{"compound": "Cs–Cs pair (neutral atoms, isolated)", "system": "CM-frame energies, classical scattering off the repulsive wall of the lowest electronic state found", "method": "scalar-relativistic CCSD(T)", "remark": "not checked against measurements", "transport cross section at 100 eV [Å²]": 7.32, "transport cross section at 300 eV [Å²]": 4.29}
{"compound": "Ca + Br system (two neutral atoms in free space)", "system": "CM-frame energies, classical scattering off the repulsive wall of the lowest electronic state found", "method": "scalar-relativistic PBE0", "remark": "not checked against measurements", "transport cross section at 100 eV [Å²]": 4.24, "transport cross section at 300 eV [Å²]": 2.46, "transport cross section at 1000 eV [Å²]": 1.18, "transport cross section at 3000 eV [Å²]": 0.578}
{"compound": "Cl + Ag system (two neutral atoms in free space)", "system": "CM-frame energies, classical scattering off the repulsive wall of the lowest electronic state found", "method": "scalar-relativistic ωB97M-V", "remark": "not checked against measurements", "transport cross section at 100 eV [Å²]": 3.84, "transport cross section at 300 eV [Å²]": 2.39, "transport cross section at 1000 eV [Å²]": 1.29, "transport cross section at 3000 eV [Å²]": 0.627}
{"compound": "an isolated pair of neutral Mn and Zn atoms", "system": "lowest electronic state found, classical scattering by the repulsive part of the potential, by centre-of-mass energy", "method": "scalar-relativistic Hartree-Fock", "remark": "not checked against measurements", "transport cross section at 100 eV [Å²]": 3.64, "transport cross section at 300 eV [Å²]": 2.12, "transport cross section at 1000 eV [Å²]": 1.08, "transport cross section at 3000 eV [Å²]": 0.569}
{"compound": "Li + V system (two neutral atoms in free space)", "system": "CM-frame energies, classical scattering off the repulsive wall of the lowest electronic state found", "method": "scalar-relativistic CCSD(T)", "remark": "not checked against measurements; less sure, as one determinant describes the pair poorly", "transport cross section at 100 eV [Å²]": 1.55, "transport cross section at 300 eV [Å²]": 0.741, "transport cross section at 1000 eV [Å²]": 0.295, "transport cross section at 3000 eV [Å²]": 0.106}
{"compound": "an isolated pair of neutral H and Si atoms", "system": "lowest electronic state found, classical scattering by the repulsive part of the potential, by centre-of-mass energy", "method": "scalar-relativistic PBE0", "remark": "not checked against measurements", "transport cross section at 100 eV [Å²]": 0.697, "transport cross section at 300 eV [Å²]": 0.246, "transport cross section at 1000 eV [Å²]": 0.0682}
{"compound": "Fe + Sb system (two neutral atoms in free space)", "system": "CM-frame energies, classical scattering off the repulsive wall of the lowest electronic state found", "method": "scalar-relativistic LDA", "remark": "not checked against measurements", "transport cross section at 100 eV [Å²]": 4.36, "transport cross section at 300 eV [Å²]": 2.76, "transport cross section at 1000 eV [Å²]": 1.47, "transport cross section at 3000 eV [Å²]": 0.783}
{"compound": "Ti + Cd system (two neutral atoms in free space)", "system": "CM-frame energies, classical scattering off the repulsive wall of the lowest electronic state found", "method": "scalar-relativistic PBE0", "remark": "not checked against measurements", "transport cross section at 100 eV [Å²]": 4.29, "transport cross section at 300 eV [Å²]": 2.58, "transport cross section at 1000 eV [Å²]": 1.39, "transport cross section at 3000 eV [Å²]": 0.718}